When GeSi$_3$O$_8$ in C2, No. 5 (-0.8% isotropic strain within the (001) plane) is calculated with GGA-PBEsol, the longest distance from Ge to its first shell of neighbours is 1.743 Å and the strain normal to the (001) plane is -0.107 %.
We ran r²SCAN on AgCu2Ge in Pm (-1.5% uniaxial strain along [010]) and found that its longest distance from Ge to its first shell of neighbours is 3.161 Å and its mean transverse strain is 0.710 %.
When IrNiGeSi in Pm, No. 6 (-2.25% isotropic strain within the (001) plane) is calculated with GGA-PBEsol, the longest distance from Ge to its first shell of neighbours is 2.737 Å and the strain normal to the (001) plane is 2.543 %.
When CoNiGeSi in Pm, No. 6 (+2% uniaxial strain parallel to [001]) is calculated with GGA-PBEsol, the longest distance from Ge to its first shell of neighbours is 2.623 Å and the mean transverse strain is -0.740 %.
When Ge$_4$SSe$_3$ in Pm, No. 6 (-1% uniaxial strain parallel to [100]) is calculated with r²SCAN+rVV10, the longest distance from Ge to its first shell of neighbours is 2.566 Å and the mean transverse strain is 0.249 %.
We ran GGA-PBE on GeSi$_2$O$_6$ in C222, No. 21 (+0.75% isotropic strain within the (001) plane) and found that its longest distance from Ge to its first shell of neighbours is 1.746 Å and its strain normal to the (001) plane is -0.931 %.
We ran GGA-PBEsol on Zr2WGe6 in C222 and found that its longest distance from Ge to its first shell of neighbours is 2.956 Å.
When GeSi$_5$C$_5$Sn in Pm, No. 6 (+2% isotropic strain within the (001) plane) is calculated with GGA-PBEsol, the longest distance from Ge to its first shell of neighbours is 2.478 Å and the strain normal to the (001) plane is -0.925 %.
We ran rev-vdW-DF2 on Pb$_7$GeO$_8$ in Cm, No. 8 (-1% isotropic strain within the (001) plane) and found that its longest distance from Ge to its first shell of neighbours is 1.956 Å and its strain normal to the (001) plane is 0.938 %.
We ran r²SCAN on Ge3SiO8 in P2 (-0.5% biaxial strain in the (001) plane) and found that its longest distance from Ge to its first shell of neighbours is 1.951 Å and its strain normal to the (001) plane is 0.325 %.
When Ge$_2$Ga$_2$Te$_5$ in R3m, No. 160 (+0.75% isotropic strain within the (0001) plane) is calculated with rev-vdW-DF2 (remark: doubtful: the result may have an error that comes from the set-up or the analysis), the longest distance from Ge to its first shell of neighbours is 3.114 Å.
When Ge$_3$Si$_3$N$_8$ in Pm, No. 6 (+0.75% isotropic strain within the (001) plane) is calculated with GGA-PBEsol, the longest distance from Ge to its first shell of neighbours is 1.868 Å and the strain normal to the (001) plane is -0.582 %.